tetragonal TiTa₂Au [P4mm] | DFT-r2SCAN | nearest neighbours (Ta–Ta) 2.79 Å | nearest neighbours (Ti–Ta) 2.81 Å | nearest neighbours (Ti–Au) 2.82 Å
monoclinic Rb₂PaNpTe₄ [P2/m] | r2SCAN+rVV10 | formation energy -1.3 eV per atom
β-Ni₂As₂O₇ [C2/m] | r2SCAN+U | Neel temperature 29 K | mean field temperature 52 K | Curie Weiss temperature -52 K | magnon bandwidth 14 meV | fastest magnon speed 6.1 km/s | slowest magnon speed 2.9 km/s
orthorhombic KNaS [Pnma] | DFT-r2SCAN | shear modulus 16.9 GPa | Young's modulus 42.2 GPa | Poisson ratio 0.25 | density 2.09 g/cm³ | hydrostatic bulk modulus 27.3 GPa | universal anisotropy index 0.29
Zr3Ni2Ge4 [C2/m] | DFT-r2SCAN | electrons per atom (filled shells, Ge 4p) 3.0 | band centre from the Fermi level (filled shells, Ge 4p) -3.92 eV
triclinic SrAg₂InF₈ [P1̄] | DFT-HSE06 | theoretical band gap 0.4 eV
YGeSi [Cmcm] | DFT-r2SCAN | mean Bader basin volume (Y) 15.5 Å³ | mean Bader basin volume (Ge) 23.7 Å³ | mean Bader basin volume (Si) 23.4 Å³
monoclinic ZrTe₂Br₅ [C2/m] | r2SCAN+rVV10 shifted to the HSE06 gap | refractive index at long wavelengths 2.55 | electronic permittivity 6.51 | refractive index at 589 nm 1.98 | birefringence at long wavelengths 0.577 | birefringence at 589 nm 0.759 | onset of direct absorption at 1 per μm 1.54 eV
tetragonal Sc₂CrAgC [P4/mmm] | DFT-r2SCAN | site moments (Sc) -0.04 μB | site moments (Cr) 2.21 μB | site moments (C) -0.17 μB
orthorhombic VRhIr [Cmcm] | DFT-r2SCAN | bulk modulus 295 GPa
monoclinic K₃Na₂PuO₆ [C2/m] | DFT-r2SCAN | nearest neighbours (Pu–O) 2.02 Å | nearest neighbours (Na–O) 2.44 Å | nearest neighbours (K–O) 2.62 Å
triclinic C₁₃H₁₀Br₂FNO [P1̄] | r2SCAN+rVV10 | field gradient Vzz (O) -17.5 ×10²¹ V/m² | field gradient's asymmetry (O) 0.28 | quadrupole coupling size (O) 10.9 MHz | highest NQR line (O) 3.21 MHz | field gradient Vzz (N) 2.10 ×10²¹ V/m² | field gradient's asymmetry (N) 0.24
LaY5Mg6 [Cmmm] | DFT-r2SCAN | states at the Fermi level per eV per atom of its element (La 5d) 1.65 | states at the Fermi level per eV per atom of its element (La 4f) 0.15 | states at the Fermi level per eV per atom of its element (Y 4d) 1.63
monoclinic Ti₃Ni₂Si₄ [C2/m] | DFT-r2SCAN (remark: metallic, and in good metals electrons carry most of the heat) | bulk over shear modulus 2.27 | longitudinal sound speed 7.17 km/s | transverse sound speed 3.78 km/s | mean sound speed 4.23 km/s | Debye temperature 528 K | minimum lattice thermal conductivity 1.4 W/(m K)
tetragonal CrF₃ [P4/mbm] | r2SCAN+U | electron effective mass 1.30 electron masses
niter (KNO₃) | DFT-r2SCAN | distance to the next valence band 0.00 eV